Computed values

| compound | symmetry | case | functional | result |
|---|---|---|---|---|
| Y5Ag | P4/mmm | - | vdW-DF3-opt1 | density of electronic states g(E) within roughly 0.4 eV on either side of the Fermi level 1.420 states/eV per atom |
| K2Li2SSe | P4mm | neutral vacant K site (14-fold site), 24-atom cell, from the pure elements | PBEsol | ΔEf 2.70 eV |
| Sr3Ru2O7 | Ccce | Fe at the Ru position, 1 in 8 | vdW-DF-cx | density of electronic states g(E) within roughly 0.4 eV on either side of the Fermi level 0.468 states/eV per atom; electron spin polarization in an energy window around EF -1.66 %; M_tot per cell 16.52 μ_B; maximum atom-resolved spin moment 3.653 μ_B |
| Ba2V2Ni2As3P | C2 | - | r2SCAN | formation energy -0.93 eV per atom |
| Ga4TeSeS2 | Pm | sheet, 2 layers | GW (G0W0@r2SCAN) | calculated bandgap 2.57 eV |
| FeGa | R-3m | Pb at the Fe position (site 1 of 3), 1 in 13 | r2SCAN | a-axis lattice constant 13.01 Å; c lattice constant 7.566 Å; average distance from the impurity site to the 12 nearest atoms 2.718 Å; volumetric strain based on volume per atom 7.018 % |
| Ti3NiAg2Al15 | Cm | - | v2-sregTM | density of electronic states g(E) within roughly 0.4 eV on either side of the Fermi level 0.484 states/eV per atom |
| ordered BaSn0.5Ge0.5 | Amm2 | (0 1 0)-oriented surface, 7.7 Å film | LDA | surface energy σ 0.99 J m-2 |